Crystal, System, Functional, Remark, "Electron-impact ionization rate coefficient (Maxwellian electrons, kT = 2 eV) [m³/s]", "Electron-impact ionization rate coefficient (Maxwellian electrons, kT = 3 eV) [m³/s]", "Electron-impact ionization rate coefficient (Maxwellian electrons, kT = 5 eV) [m³/s]"
gaseous TiClBr2, name: dibromochlorotitanium, binary-encounter-Bethe (BEB) theory on Hartree-Fock orbitals with an ωB97M-V threshold, not checked against measurements; its ionization threshold is unsure, 3.1e-16, 2.9e-15, 2e-14